DFT results

Crystal  Functional  Remark  Result
single Li atom on free-standing ML 1H-MoS₂ with a pair of nearest-neighbour vacant S columns  HSE06+rVV10 on r²SCAN+rVV10 geometries  the same calculation in r2SCAN+rVV10 missed its lab check  depth of the deepest binding site below the free-atom energy (positive if bound) 3.19 eV; ETS (through-sheet penetration, free atom = 0) -1.00 eV; ΔE_min (ref. adatom on pristine sheet) -1.26 eV; relative energy of the pass-through transition state (zero: adatom on pristine sheet) 0.93 eV
one Zn atom on a perfect, vacancy-free 1T-HfS₂ ML sheet (freestanding)  r²SCAN+rVV10  this method missed its lab check  depth of the deepest binding site below the free-atom energy (positive if bound) 0.18 eV; lowest-energy-site energy with respect to bulk zinc 1.51 eV
Pt (single atom) / free-standing pristine 1L GaSe  rev-vdW-DF2 on r²SCAN+rVV10 geometries  the same calculation in r2SCAN+rVV10 missed its lab check  depth of the deepest binding site below the free-atom energy (positive if bound) 5.27 eV; ETS (through-sheet penetration, free atom = 0) -3.36 eV
Y adatom on a free-standing graphene monolayer with one missing C atom  rev-vdW-DF2 on r²SCAN+rVV10 geometries  the same calculation in r2SCAN+rVV10 missed its lab check  depth of the deepest binding site below the free-atom energy (positive if bound) 6.34 eV; ETS (through-sheet penetration, free atom = 0) -1.02 eV; ΔE_min (ref. adatom on pristine sheet) -4.65 eV; relative energy of the pass-through transition state (zero: adatom on pristine sheet) 0.68 eV
K single atom + 2 V_S (adjacent, both top layer) in free-standing 1H-MoS₂ monolayer  HSE06+rVV10 on r²SCAN+rVV10 geometries  the same calculation in r2SCAN+rVV10 missed its lab check  depth of the deepest binding site below the free-atom energy (positive if bound) 3.08 eV; ETS (through-sheet penetration, free atom = 0) 6.13 eV; ΔE_min (ref. adatom on pristine sheet) -1.16 eV; relative energy of the pass-through transition state (zero: adatom on pristine sheet) 8.04 eV
one Bi atom on free-standing pristine monolayer h-BN  rev-vdW-DF2 on r²SCAN+rVV10 geometries  the same calculation in r2SCAN+rVV10 missed its lab check  depth of the deepest binding site below the free-atom energy (positive if bound) 0.18 eV; ETS (through-sheet penetration, free atom = 0) 10.15 eV
individual Rh atom on a free-standing 1H-MoSe₂ membrane with a single-atom Mo vacancy  RPBE on r²SCAN+rVV10 geometries  the same calculation in r2SCAN+rVV10 missed its lab check  depth of the deepest binding site below the free-atom energy (positive if bound) 7.79 eV; ETS (through-sheet penetration, free atom = 0) -4.01 eV; ΔE_min (ref. adatom on pristine sheet) -5.68 eV; relative energy of the pass-through transition state (zero: adatom on pristine sheet) -1.90 eV
Na single atom + 2 V_S (adjacent, both top layer) in free-standing 1H-MoS₂ monolayer  HSE06+rVV10 on r²SCAN+rVV10 geometries  the same calculation in r2SCAN+rVV10 missed its lab check  depth of the deepest binding site below the free-atom energy (positive if bound) 2.62 eV; ETS (through-sheet penetration, free atom = 0) 3.98 eV; ΔE_min (ref. adatom on pristine sheet) -1.15 eV; relative energy of the pass-through transition state (zero: adatom on pristine sheet) 5.44 eV